With MACE-MPA-0 (machine-learned potential), we obtain for Y5Ge2O12 (space group C2/m) (-3.6% uniaxial strain along [100]) a volume of 13 A^3/atom.
With HSE06, we obtain for Cu2CdSiS2Se2 (space group C2) a volume of 21 A^3/atom.